Computed values

PBEsol run on ordered Sc0.4In0.4Ga0.2N (R-3m) finished: formation energy = -0.75 eV per atom
evGW0@PBEsol run on aluminium selenide (Al2Se3) (Pna2_1), P = 6 GPa finished: calculated band gap = 1.60 eV [measured: Al2Se3 (α) at ambient pressure: band gap = 3.1 eV]
HSE06+D3(BJ) run on C13H12N2O2 (P-1), at 1 GPa (remark: doubtful: the cell isn't fully relaxed; without LO-TO splitting) finished: highest zone-center phonon frequency = 3257 cm⁻¹
PBEsol run on bismuth antimonate (BiSbO4) (Cmmm) (remark: doubtful: two programs disagree under PBEsol) finished: mean electron effective mass = 0.37 electron masses
PET-MAD-S 1.6 (machine-learned potential) run on Mg2AgAu3Hg10 (Cm) finished: formation energy = -0.06 eV per atom
MACE-MPA-0 (machine-learned potential) run on HfMn2AsP (P4/nmm) finished: volume = 14.2 Å³ per atom
PBEsol run on ordered CsEuP0.5As0.5 (P4mm), in the Cs2Ca2PAs lattice finished: net magnetic moment = 2.33 μB per atom
HSE06 run on Ti3Pd3GeSi2 (Imm2) finished: onset of strong absorption (10 per μm) = 1.918 eV, reflectance at 589 nm = 58.48 %, refractive index at 589 nm = 6.935, extinction coefficient at 589 nm = 1.963, refractive index at 193 nm = 2.042, extinction coefficient at 193 nm = 2.487
PBEsol run on LuCr2AlO6 (R3), in the ScCr2AlO6 lattice finished: shear modulus (Hill average) = 98.66 GPa, Young's modulus (Hill average) = 261.3 GPa, elastic constant C11 = 390.8 GPa, elastic constant C12 = 214.6 GPa, elastic constant C13 = 181.1 GPa, elastic constant C33 = 315.7 GPa
MS0 run on VCo3 (P6_3/mmc), (0001) biaxial strain, ε = +1.5% finished: density of states within about 0.4 eV of the Fermi level = 0.637 states/eV per atom
MACE-MPA-0+D3(BJ) (machine-learned potential) run on LiBiO2 (P2_1/m) finished: shear modulus (Hill average) = 25.05 GPa, Young's modulus (Hill average) = 62.92 GPa, Poisson's ratio (Hill average) = 0.256, longitudinal speed of sound in a polycrystal = 3.331 km/s, transverse speed of sound in a polycrystal = 1.908 km/s, elastic Debye temperature = 256.1 K
r2SCAN run on BaNdV2O5 (P4/mmm), on the lattice of BaNdMn2O5 (remark: doubtful: the cell isn't fully relaxed) finished: net magnetic moment = 0.87 μB per atom
MN15 run on InAl2B2As5 (P1), Cm site ordering, fraction of unlike pairs = 37% finished: calculated band gap = 2.32 eV
PBEsol run on ordered NaRbTe0.5Se0.5 (Imma) finished: density = 3.217 g/cm³, mean distance to the nearest neighbour = 3.193 Å, lattice constant a = 7.585 Å, lattice constant b = 7.614 Å, lattice constant c = 15.14 Å, mean distance from the Na site to its 10 nearest neighbours = 3.524 Å
HSE06+D3 run on Hf2Sn3S2Se8 (P3m1), (0001) biaxial strain, ε = +1.5% finished: lattice constant a = 3.810 Å, lattice constant c = 31.21 Å, density = 5.964 g/cm³, mean distance to the nearest neighbour = 2.663 Å, shortest distance from Sn to its first shell of neighbours = 2.608 Å, longest distance from Sn to its first shell of neighbours = 2.698 Å
HSE06+D3(BJ) run on oxygen (O) (C2/c) finished: calculated smallest direct gap = 0.744 eV